Formula & Case & Functional & Remark & Result \\
\hline
α-cristobalite SiO2(101) with a single-silanol density of 4.9 nm⁻² & band of the bend of OH bonded to Si (the highest in wavenumber of 3 such; one mode per cell) at the reacting site after the step Mo(CO)6 → Mo(CO)5* + CO, A_cell = 1.6 nm² & DFT (PBEsol) & not checked against measurements; the product may have lower forms & infrared intensity (per cell, field normal to the surface) 9.3 km/mol \\
Si(100)-(2×1), with one H on each dimer atom & band of the symmetric Al-C stretch of CH3 bonded to Al (mixed with the rock of CH3 bonded to Al; one mode per cell) at the reacting site after the step Si-H* + AlMe3 → Si-AlMe2* + CH4, 1.2 nm² cell & DFT (PBEsol) & not checked against measurements; the product may have lower forms; rough, from few k-points & infrared intensity (per cell, summed over both in-plane directions) 11 km/mol \\